tetragonal YbNi2As2 (P4/nmm), (101)-oriented surface, non-spin-polarized by DFT (r2SCAN) -> WF 3.32 eV
hexagonal TiNiRh2 (P63/mmc), (10-11)-oriented surface by DFT (r2SCAN) -> WF 4.56 eV
tetragonal IrPtCu2Be4 (I4/mmm), (100)-oriented surface by DFT (r2SCAN) -> WF 4.39 eV
rhombohedral Li6Bi7Te14 (R-3), (0001)-oriented surface by r2SCAN+rVV10 -> WF 4.50 eV
orthorhombic YSc4O6 (Cmcm), (130)-oriented surface by DFT (r2SCAN) -> WF 2.42 eV
monoclinic V5B12 (C2/m), (001)-oriented surface by DFT (r2SCAN) -> WF 6.53 eV
cubic Hf2TaOs (Fm-3m), (110)-oriented surface by DFT (r2SCAN) -> WF 4.38 eV
1T-CrS2, (0001)-oriented surface by r2SCAN+rVV10 -> WF 6.51 eV
trigonal Y2CdGa3Ge (P-3m1), (0001)-oriented surface by DFT (r2SCAN) -> WF 3.79 eV
tetragonal Y2Ge2SCl (P4/nmm), (001)-oriented surface by DFT (r2SCAN) -> WF 3.12 eV
rhombohedral LaThB4C2 (R-3m), (11-26)-oriented surface by DFT (PBEsol) -> WF 3.11 eV
Y6Hf12Ga4N9 (C2/m), (101) surface by DFT (r2SCAN) -> WF 3.56 eV
Ta2Ir5Pd (P4/mmm), (113) surface by DFT (r2SCAN) -> WF 4.91 eV
YZrRe3Os (P63mc), (21-30) surface by DFT (r2SCAN) -> WF 3.71 eV
hexagonal Hf4WC5 (P63/mmc), (10-10)-oriented surface by DFT (r2SCAN) -> WF 4.01 eV
MnNi2Pt3 (Cmmm), (151) surface by DFT (r2SCAN) -> WF 4.76 eV
alpha-MnAs (P63/mmc), (20-21) surface by DFT (r2SCAN) -> WF 4.71 eV
monoclinic IrPt3Pb4 (P21/m), (016)-oriented surface by DFT (r2SCAN) -> WF 4.18 eV
trigonal Hf5As4 (P-3m1), (01-11)-oriented surface by DFT (r2SCAN) -> WF 4.12 eV
trigonal Sc2Ta2W3Re2 (P-3m1), (10-12)-oriented surface by r2SCAN+rVV10 -> WF 3.76 eV
Mo4NiPt3 (Pmmn), (011) surface by DFT (r2SCAN) -> WF 4.79 eV
orthorhombic TbFeAl2 (Cmcm), (010)-oriented surface by DFT (r2SCAN) -> WF 2.83 eV
orthorhombic Hf3GeSi5 (F222), (101)-oriented surface by DFT (r2SCAN) -> WF 4.84 eV
ZrPtGa2 (Cmcm), (041) surface by DFT (r2SCAN) -> WF 4.17 eV
D019 MgCd3 (P63/mmc), (11-20) surface by r2SCAN+rVV10 -> WF 4.10 eV
tetragonal Mn8Pt7Si (I4/mmm), (111)-oriented surface by DFT (r2SCAN) -> WF 4.65 eV
trigonal TlSc5S6 (P-3m1), (0001)-oriented surface by DFT (r2SCAN) -> WF 2.50 eV
cubic TiFeIr2 (Fm-3m), (110)-oriented surface by DFT (r2SCAN) -> WF 4.68 eV
AlB2-type BeB2, (0001)-oriented surface by r2SCAN+rVV10 -> WF 3.80 eV
orthorhombic IrGe2 (Cmce), (111)-oriented surface by DFT (r2SCAN) -> WF 4.82 eV
orthorhombic ZrNiGe (Pnma), (201)-oriented surface, non-spin-polarized by r2SCAN+rVV10 -> WF 3.87 eV
monoclinic PdPt3Pb4 (P21/m), (210)-oriented surface by DFT (r2SCAN) -> WF 4.31 eV